DFT results

PBEsol on r2SCAN+rVV10 geometries run on vacuum-separated HfO2 (110) slab containing 8 cation planes and constructed from the non-centrosymmetric orthorhombic structure (space group Pca2_1), polar c direction, relaxed lateral lattice parameters, as-cut area basis, both faces bare (remark: not checked against measurements) finished: specific surface energy (mean of both faces) = 1.66 J/m2, E − E(bulk monoclinic P21/c) = 533.7 meV per cation, energy of the parent bulk crystal relative to the bulk monoclinic (P21/c) phase = 60.0 meV per cation, absolute vacuum-level difference between the two surfaces = 0.00 eV
r2SCAN on r2SCAN+rVV10 geometries run on slab model of the tetragonal Hf0.5Zr0.5O2 (001) surface (P42/nmc, free-standing, 6 cation layers), bare 2×1 slab, Hf and Zr on alternating cation planes, indices based on a 3.6 × 3.6 × 5.2 Å unit cell (remark: not checked against measurements; it may have no barrier to the lower form; only metastable) finished: specific surface energy (mean of both faces) = 1.43 J/m2, E − E(bulk monoclinic P21/c) = 494.1 meV per cation, absolute vacuum-level difference between the two surfaces = 0.00 eV
r2SCAN+rVV10 run on free-standing (201) slab of antipolar orthorhombic (Pbca) ZrO2 with 8 cation layers, indices in the a, b, c = 10.1, 5.3, 5.1 Å setting, adsorbate-free (remark: not checked against measurements) finished: specific surface energy (mean of both faces) = 1.76 J/m2, E − E(bulk monoclinic P21/c) = 539.4 meV per cation, energy of the parent bulk crystal relative to the bulk monoclinic (P21/c) phase = 21.0 meV per cation, absolute vacuum-level difference between the two surfaces = 0.00 eV